{"compound": "V_O defect in amorphous InGaZnO4 with a low density of 5.53 g/cm³", "method": "HISS", "remark": "a learned potential made the glass; not checked against measurements", "standard deviation over samples of the long-range migration barrier from the deepest site (charge +2) [eV]": 0.14}
{"compound": "a-In-Ga-Zn-O (In:Ga:Zn = 2:2:1) containing an H_i defect", "method": "r²SCAN", "remark": "a learned potential made the glass; the activation energy is too high, to judge by measurements", "standard deviation over samples of the long-range migration barrier from the deepest site (charge +1) [eV]": 0.05}
{"compound": "a-In-Ga-Zn-O (In:Ga:Zn = 2:3:1) containing an H_i defect", "method": "HISS", "remark": "a learned potential made the glass; the activation energy is too high, to judge by measurements", "standard deviation over samples of the long-range migration barrier from the deepest site (charge +1) [eV]": 0.12}
{"compound": "interstitial hydrogen in amorphous indium zinc oxide (In:Zn = 1:2)", "method": "HSE06 (relaxed in HSE06)", "remark": "a learned potential made the glass; the activation energy is too high, to judge by measurements", "standard deviation over samples of the long-range migration barrier from the deepest site (charge +1) [eV]": 0.11}
{"compound": "oxygen vacancy in amorphous In–Ga–O (In:Ga = 3:1)", "method": "HSE", "remark": "a learned potential made the glass; not checked against measurements", "standard deviation over samples of the long-range migration barrier from the deepest site (charge +2) [eV]": 0.23}
{"compound": "interstitial hydrogen in amorphous gallium zinc oxide (Ga:Zn = 1:5)", "method": "r²SCAN", "remark": "a learned potential made the glass; the activation energy is too high, to judge by measurements", "standard deviation over samples of the long-range migration barrier from the deepest site (charge +1) [eV]": 0.17}
{"compound": "a-In-Ga-Zn-O (In:Ga:Zn = 4:2:3) containing an H_i defect", "method": "HSE06 (relaxed in HSE06)", "remark": "a learned potential made the glass; the activation energy is too high, to judge by measurements", "standard deviation over samples of the long-range migration barrier from the deepest site (charge +1) [eV]": 0.19}
{"compound": "an O vacancy in amorphous Ga2O3", "method": "r²SCAN", "remark": "a learned potential made the glass; not checked against measurements", "standard deviation over samples of the long-range migration barrier from the deepest site (charge +2) [eV]": 0.24}
{"compound": "interstitial hydrogen in amorphous indium zinc oxide (In:Zn = 2:1)", "method": "HSE", "remark": "a learned potential made the glass; the activation energy is too high, to judge by measurements", "standard deviation over samples of the long-range migration barrier from the deepest site (charge +1) [eV]": 0.19}
{"compound": "a-In-Ga-Zn-O (In:Ga:Zn = 1:2:1) containing an H_i defect", "method": "HISS", "remark": "a learned potential made the glass; the activation energy is too high, to judge by measurements", "standard deviation over samples of the long-range migration barrier from the deepest site (charge +1) [eV]": 0.15}
{"compound": "oxygen vacancy in amorphous In–Ga–O (In:Ga = 1:1)", "method": "DD-PBE0", "remark": "a learned potential made the glass; not checked against measurements", "standard deviation over samples of the long-range migration barrier from the deepest site (charge +2) [eV]": 0.30}
{"compound": "interstitial hydrogen in amorphous gallium zinc oxide (Ga:Zn = 5:1)", "method": "HISS", "remark": "a learned potential made the glass; the activation energy is too high, to judge by measurements", "standard deviation over samples of the long-range migration barrier from the deepest site (charge +1) [eV]": 0.31}
{"compound": "an O vacancy in amorphous In-Ga-Zn oxide (In:Ga:Zn = 5:1:6)", "method": "HSE", "remark": "a learned potential made the glass; not checked against measurements", "standard deviation over samples of the long-range migration barrier from the deepest site (charge +2) [eV]": 0.19}
{"compound": "interstitial hydrogen in amorphous gallium zinc oxide (Ga:Zn = 1:1)", "method": "r²SCAN", "remark": "a learned potential made the glass; the activation energy is too high, to judge by measurements", "standard deviation over samples of the long-range migration barrier from the deepest site (charge +1) [eV]": 0.06}
{"compound": "interstitial H in amorphous In-Ga oxide (In:Ga = 1:5)", "method": "r²SCAN", "remark": "a learned potential made the glass; the activation energy is too high, to judge by measurements", "standard deviation over samples of the long-range migration barrier from the deepest site (charge +1) [eV]": 0.14}
{"compound": "interstitial H in amorphous In-Ga-Zn oxide (In:Ga:Zn = 3:1:2)", "method": "HSE06 (relaxed in HSE06)", "remark": "a learned potential made the glass; the activation energy is too high, to judge by measurements", "standard deviation over samples of the long-range migration barrier from the deepest site (charge +1) [eV]": 0.16}